First-principles data

## monoclinic HfO2, vacancy–F complex (VO–FO), on O bonded to 4 Hf at 2.20 Å on average and O bonded to 3 Hf at 2.08 Å on average, magnetization 1 μB per cell at charge 0 and 0 μB per cell at charge -1
HSE06 + one-dimensional multiphonon theory results
remark: such values missed their lab check badly, and real capture can be far faster
direct non-radiative multiphonon capture cross-section for electrons at 300 K, defect initially in charge state 0: 8e-15 cm²
direct non-radiative multiphonon capture cross-section for electrons at 450 K, defect initially in charge state 0: 7e-15 cm²
electron capture coefficient Cn at 300 K by direct multiphonon capture, initial charge state 0: 7.5e-08 cm³/s
Eσ for electron capture near 300 K, initial charge state q = 0: -0.01 eV

## 4H-SiC (P6_3mc), H–P complex (H_i–P_C), quasi-cubic (k) C site, total magnetic moment 0 μB for q = +2 and 1 μB for q = +1, metastable configuration for q = +1
DD-r2SCAN + one-dimensional multiphonon theory with HSE06 coupling results
remark: one charge is never the lowest (negative U); it has rearranged away from the named sites; the pair isn't bound at some charges; from an extrapolated curve; near or past the s-wave limit, so it only shows fast capture; such values missed their lab check badly, and real capture can be far faster
direct non-radiative multiphonon capture cross-section for electrons at 300 K, defect initially in charge state +2: 7.4e-13 cm²